Simulation summary

We ran scalar-relativistic r²SCAN on an isolated system of one neutral nickel atom and one neutral ruthenium atom (lowest-lying state found, unrestricted orbitals) and found that its Nα − Nβ at R = 0.3 Å is 2, its Nα − Nβ at R = 0.35 Å is 2, its Nα − Nβ at R = 0.4 Å is 2, its Nα − Nβ at R = 0.45 Å is 2, its Nα − Nβ at R = 0.5 Å is 2 and its Nα − Nβ at R = 0.6 Å is 2.
We ran rev-vdW-DF2//r²SCAN+rVV10 on TiCl4 adsorbed on hydroxylated hexagonal La2O3(0001), with 10.0 OH per nm² (coverage 0.83 per nm², intact) (remark: not checked against measurements; one of several forms of this termination; the surface is metastable, as it has a lower form; a bond of the surface opens) and found that its E_ads (negative for stable adsorption) is -3.18 eV.
We ran r²SCAN+rVV10 on the reaction [C5H7O2]* + HfCp2Cl2 → Cl* + [C5H7O2]Hf(C5H5)2Cl* (HfCp2Cl2 = dichlorobis(cyclopentadienyl)hafnium) at a full inhibitor layer of acetylacetone (enol) (bound by Hacac → C5H7O2* + ½ H2; 2.7 per nm²) on bare (110) face of tungsten (slab cell with a surface area of 1.48 nm²) (remark: an unconfirmed saddle) and found that its reacting Hf-O distance at the transition state is 2.64 Å, its reacting Hf-Cl distance at the transition state is 2.60 Å and its reacting Cl-W distance at the transition state is 2.96 Å.
When gaseous CF3CF=CHF (name: (Z)-1,2,3,3,3-pentafluoropropene) is calculated with binary-encounter-Bethe (BEB) theory on Hartree-Fock orbitals with an ωB97M-V threshold (remark: not checked against measurements), the k_ion (Maxwellian electrons, kBT = 2 eV) is 5.3e-17 m³/s, the k_ion (Maxwellian electrons, kBT = 3 eV) is 5.2e-16 m³/s, the k_ion (Maxwellian electrons, kBT = 5 eV) is 4.5e-15 m³/s and the k_ion (Maxwellian electrons, kBT = 10 eV) is 3.5e-14 m³/s.
We ran LDA on (Zn, Ti)-codoped w-AlN with Zn on 4.17% and Ti on 4.17% of cation sites (0 GPa, one Al₄₄Zn₂Ti₂N₄₈ quasirandom supercell, spatially uniform +P to −P switching through P6_3/mmc) (remark: the same calculation in r2SCAN+rVV10 missed its lab check; real films switch at far lower fields) and found that its Ec,int from the path's maximum slope, forward direction is 25.0 MV/cm and its intrinsic coercive field for backward switching, from the steepest slope of the energy path is 24.7 MV/cm.
When a Cd-on-Hf substitution in baddeleyite-type hafnium dioxide (in the q = -2 charge state) is calculated with r²SCAN (remark: such values missed their lab check), the initial-state O 1s core-level binding energy shift relative to pristine bulk for an atom 2.2 Å from the defect center (3rd highest value among 3 inequivalent site types at that distance) is -0.89 eV, the initial-state O 1s core-level shift (ΔBE) from pristine bulk for one atom in the shell 2.2 Å from the defect center, ranked 2nd of the shell's 3 site classes by decreasing value is -0.81 eV, the O 1s binding energy shift from the defect-free crystal in the initial-state approximation, for one atom 2.2 Å from the defect centre (highest value of 3 site types at this distance) is -0.69 eV, the initial-state O 1s core-level binding energy shift relative to the pristine crystal for an atom 2.3 Å from the defect center is -0.85 eV, the oxygen 1s initial-state chemical shift in binding energy, referenced to the perfect lattice and averaged over the 2 atoms in the lower-valued of 2 distinct sets lying 2.4 Å from the centre of the defect is -0.83 eV and the O 1s BE shift vs. defect-free bulk in the initial-state approximation (single atom 2.4 Å from the defect centre, higher-valued of 2 environments at this distance) is -0.63 eV.
When the gas-phase reaction WOCl4 + H2O → WOCl3(OH) + HCl is calculated with PBE0-D3(BJ) (remark: not checked against measurements), the enthalpy change of the reaction at 298 K is 5.8 kJ mol⁻¹ and the molar reaction entropy Δ_rS_m at 298 K and 1 bar is 10 J/(mol K).
We ran DD-r²SCAN on an O-on-N substitution adjacent to a vacant N site in aluminium nitride (energetically preferred configuration in each charge state) (remark: not checked against measurements) and found that its lowest principal elastic dipole moment at charge +1 and EF = Ev (positive sign: defect expands the lattice) is -8.1 eV, its intermediate principal value of the elastic dipole tensor (positive = expansive) for charge state +1, Fermi level at the VBM is -4.9 eV and its most positive principal value of the elastic dipole tensor for charge state +1, Fermi level pinned at the VBM (positive for an expansive defect) is 7.2 eV.
We ran r²SCAN on a Ga atom (neighbours O at 1.83, 1.86, 1.88 and 1.89 Å; nearest metal Ga at 3.10 Å; 2.83 Å from the defect) at interstitial H (charge 0; as H on metal; nearest metals Zn at 1.8 Å, Ga at 2.5 Å, Ga at 2.6 Å, Ga at 2.8 Å and Zn at 2.9 Å) in amorphous InGaZnO₄ (a-InGaZnO₄) (remark: a learned potential made the glass; the structure isn't a minimum in HSE06; this method's Ga and In couplings were 30 to 70% too small in two measured radicals; the isotropic part lacks core polarization; this form is never the stable one in HSE06) and found that its ⁶⁹Ga Fermi-contact hyperfine constant is -21.9 MHz, its smallest-magnitude ⁶⁹Ga A-tensor principal value is -21.3 MHz, its principal value of A(⁶⁹Ga) with the second-largest magnitude is -21.4 MHz and its largest-magnitude principal value of the ⁶⁹Ga hyperfine tensor is -23.0 MHz.
When D019 ZrNi₃ (at the r2SCAN equilibrium geometry) is calculated with LAK, the mean Fermi velocity vF is 3.76 ×10⁵ m/s.
When a parallel bilayer of SnSe2 on HfSe2 midway between AbC AbC and AbC BcA stacking (bottom-up stacking notation, uppercase anions, strained into a commensurate 1×1 cell) is calculated with optB86b-vdW (remark: not checked against measurements; sensitive to the choice of valence shells), the E − E(AbC AbC) is 24.36 meV per unit cell and the perpendicular distance between facing atomic planes of neighbouring layers is 3.170 Å.
When the reaction SnH4(g) → SnH3* + H* (dissociative adsorption) at the two atoms of one dimer (bare Si and bare Si) on Cl-terminated Si(001)-2×1 (except at the reaction site) (lateral cell size 2.36 nm²) is calculated with r²SCAN+rVV10, the surface-normal dipole of the simulation cell at the TS minus that of the surface before reaction (positive outwards) is 0.52 e Å, the Hirshfeld charge Q_Hirsh (reacting Sn, TS) is 0.46 e, the Hirshfeld charge Q_Hirsh (reacting H, TS) is -0.07 e and the change in the cell's outward dipole (with the products adsorbed, from the surface before the step) is 0.13 e Å.
We ran ωB97X-D3(BJ) on gaseous OsI2 (name: osmium diiodide) and found that its E_ZPE is 0.032 eV.
When dissociative ionization of gaseous Ir(OH)₃ to Ir(OH)₂⁺ + OH + 2e⁻ by electron impact is calculated with B2GP-PLYP-D3(BJ)//ωB97X-D3(BJ) (remark: not checked against measurements; includes a large, rough spin-orbit shift), the 0 K thermochemical threshold energy is 11.72 eV.
When [In(C₅HF₆O₂)(H₂O)₄]²⁺ in aqueous solution (octahedral, singlet, ligand bound by 2 carbonyl O; ligand, in any protonation state: hexafluoroacetylacetonate) is calculated with B3LYP-D4/C-PCM with no outer waters, the highest harmonic vibrational frequency is 3790 cm-1.
When the gas-phase reaction MoCl4 + H2 → MoHCl3 + HCl is calculated with ωB97M-V//PBE0-D3(BJ) (remark: not checked against measurements), the enthalpy change of the reaction at 298 K is 87.8 kJ mol⁻¹, the reaction Gibbs free energy at 298 K and 1 bar is 76 kJ mol⁻¹, the reaction Gibbs free energy at 500 K and 1 bar is 68 kJ mol⁻¹ and the reaction Gibbs free energy at 700 K and 1 bar is 60 kJ mol⁻¹.
We ran harmonic transition-state theory on RPBE//rev-vdW-DF2 on the reaction C2H2* → 2 CH* on Si-terminated tetragonal MoSi2(112) precovered with 7.3 Si per nm² (1.24 nm² cell) (remark: the surface itself rearranges; the layer rearranges into a lower form than its reference; the barrier may be too high, as the path starts above the reactants' lowest state; counts from the reactant's rearranged layer; the top may be too high, as its layer is in a higher form than the reactant's; the search may have missed a lower arrangement of the layer) and found that its base-10 logarithm of the forward reaction rate constant in s⁻¹ at 200 °C is -7.9, its base-10 logarithm of the forward reaction rate constant in s⁻¹ at 300 °C is -4.2 and its base-10 logarithm of the forward reaction rate constant in s⁻¹ at 400 °C is -1.7.
When interstitial H near the interface of amorphous SiO2 on amorphous InGaZnO4 (0.6 Å into the amorphous InGaZnO4 from interface 2, bonded to 1 O at charge +1, bonded to 1 O at charge -1) is calculated with HSE06 (remark: one site in one model; its depth differs with its charge), the net magnetic moment (spin only) in charge state +1 is 0.00 Bohr magnetons, the minimum bond length at the H atom (H–O bond), charge state +1 is 0.966 Å and the Q(H) from IAO analysis, charge state +1 is 0.38 e.
We ran optB88-vdW//rev-vdW-DF2 on the reaction Ru(CH3NC(CH3)NCH2)(Me-amd)(CO)2* → Ru(Me-amd)(CO)2* + CH3NC(CH3)NCH2* on Ru(0001) (Me-amd: N,N'-dimethylacetamidinate) (remark: this method puts whole depositions too far uphill) and found that its surface reaction energy ΔE, each adsorbate in its own cell is -0.51 eV.
When an ordered monolayer of the carboxylic acid C3H6O2 (R-COOH → RCOO* + ½ H2, R = ethyl) on bare Cu(100) (3.94 molecules per nm², 1 per cell) is calculated with BEEF-vdW on rev-vdW-DF2 geometries (remark: not checked against measurements), the SAM formation energy per molecule vs the unfunctionalized surface and gas-phase precursor (negative if exothermic) is -0.71 eV and the Φ_bare is 4.73 eV.
We ran ωB97M-V//ωB97X-D3(BJ) on the gas-phase reaction Ru(C2H5)Cp(CO)2 + Si(OH)(NH2)3 → Ru(OSi(NH2)3)Cp(CO)2 + C2H6 (second reactant: a molecular model of a silanol on nitride; surface modeled: silicon nitride) (remark: not checked against measurements) and found that its ΔH of reaction at 298 K is -3.1 kJ mol⁻¹, its ΔrG(100 °C, 1 bar) is 10.1 kJ mol⁻¹, its ΔrG(200 °C, 1 bar) is 14.6 kJ mol⁻¹, its ΔrG(300 °C, 1 bar) is 19.2 kJ mol⁻¹ and its ΔrG(400 °C, 1 bar) is 24.0 kJ mol⁻¹.
When a C atom (in CH3; bonded to 3 H, and to 3 Rh of the surface; one of 2 alike) of reacted InMe3 (split into CH3In (on Rh) and 2 × CH3 (on Rh)) on adsorbate-free Rh (111) facet (at a coverage of 1.01/nm²) is calculated with r²SCAN+rVV10 (remark: other products may be lower), the shortest C–H bond is 1.11 Å, the d_max(C–H) is 1.12 Å, the shortest adsorbate–surface C–Rh distance is 2.23 Å, the max. C-Rh bond length (adsorbate-substrate) is 2.27 Å and the z − z(top heavy atom of the adsorbate-free surface) is 1.7 Å.
We ran B3LYP-D4/C-PCM on H₃PO₄-assisted hydrolysis of the Si–N bond in the SiCN cluster model Si(CH₃)₃-NHSiH₃ in aqueous solution (explicit solvation by 3 extra waters, 1 molar etchant, direct channel, not via an adduct) (remark: this method missed its lab check; ωB97M-V's Si-N barriers are far below those from measured etch rates) and found that its Gibbs free energy increase at 25 °C between the two points that define the ωB97M-V barrier is 55.6 kJ mol⁻¹.
When gaseous SnHBr2 (name: dibromohydridotin) is calculated with r²SCAN-D4//ωB97X-D3(BJ) (remark: not checked against measurements), the ionization energy without geometry relaxation is 8.80 eV, the adiabatic ionization potential is 8.05 eV, the vertical electron affinity is 2.44 eV, the adiabatic EA is 3.19 eV and the first VDE of the corresponding monoanion is 3.50 eV.
When Nb on Si's site in α-quartz SiO2 (P3221) (in its lowest form at each charge) is calculated with DD-r²SCAN (remark: not checked against measurements), the relaxation volume at charge +1, Fermi level at the top of the valence band is 11.7 Å3, the V_rel (q = +1, EF = CBM) is 32.4 Å3, the dΔE_f/dε for (001) in-plane biaxial strain (positive in tension), q = +1, εF = 0 at the VBM is -41 meV/%, the dE_f/dε for uniaxial stress ∥ [100] (ε > 0 in tension, q = +1, EF = E_VBM, min. over orientations) is -36 meV/% and the maximum strain derivative of the defect formation energy over orientations, uniaxial tension along [100], charge state +1, Fermi level at the VBM is 20 meV/%.
We ran r²SCAN-D4//ωB97X-D3(BJ) on the gas-phase dissociation FeCp → Fe + Cp (remark: not checked against measurements; a ground state's spin is unsure) and found that its BDE(0 K) is 2.90 eV.
When the reactant complex of the gas-phase oxidative addition Rh(EtCp)(CO) + HCl → RhH(EtCp)Cl(CO) (singlet) is calculated with ωB97X-D3(BJ), the S_rel (298 K, 1 bar, separated reactants as zero) is -135.6 J/(mol K) and the net Hirshfeld charge on the first reactant moiety is -0.16 e.
When an isolated 0.71 nm thick (100) slab of cobalt disilicide (Fm3̄m) (5 atomic planes, Si termination on each side, ordered Cl adsorption on the top surface at 7.1 atoms nm⁻², [011] transport at 300 K) is calculated with RPBE on rescaled r²SCAN geometries (remark: not checked against measurements), the conductance per unit width in the ballistic limit (Fermi energy shifted by -0.2 eV) is 7.15 G₀/nm, the conductance per unit width in the ballistic limit (Fermi energy shifted by -0.1 eV) is 6.82 G₀/nm, the conductance per unit width in the ballistic limit (Fermi energy shifted by +0.1 eV) is 7.79 G₀/nm and the conductance per unit width in the ballistic limit (Fermi energy shifted by +0.2 eV) is 7.57 G₀/nm.
When the reaction Y-O + HF → Y-F + H-O of one molecule with one Y-O bond in non-crystalline Y₂Si₂O₇ (at one representative 2.19 Å Y–O bond, attacked Y coordinated by 7 O, leaving O by 1 Si and 2 Y at 97° and 123° to that bond) is calculated with PBE0-D3(BJ) on r²SCAN+rVV10 geometries (remark: a learned potential made the glass), the calculated zone-center band gap of the bare supercell before adding the molecule is 6.63 eV.
When TiI3 adsorbed on Si/Ti-terminated C54-TiSi2(131) (axes a < b < c) is calculated with RPBE//rev-vdW-DF2 (remark: the same calculation in rev-vdW-DF2 missed its lab check on binding energies), the adsorption free energy in the harmonic approximation at 200 °C and 10 Pa is -1.48 eV, the adsorption free energy in the harmonic approximation at 300 °C and 10 Pa is -1.18 eV and the adsorption free energy in the harmonic approximation at 400 °C and 10 Pa is -0.89 eV.
When a Zr-on-Al substitution in rhombohedral aluminum trifluoride is calculated with r²SCAN (remark: may be far off, from a poor partition), the Bader charge on Zr for defect charge state q = +1 is 2.95 e, the Bader charge on Zr for defect charge state q = 0 is 2.37 e and the Bader charge on Zr for defect charge state q = -1 is 2.06 e.
We ran r²SCAN+rVV10 on rev-vdW-DF2 geometries on an ordered monolayer of the amine C8H19N (R-NH2 → RNH2*, R = octyl) on Mo(110) (clean surface) (packing density 3.58 molecules/nm², 1 per supercell) (remark: not checked against measurements) and found that its SAM formation energy per molecule vs the unfunctionalized surface and gas-phase precursor (negative if exothermic) is -1.83 eV and its Φ_bare is 4.76 eV.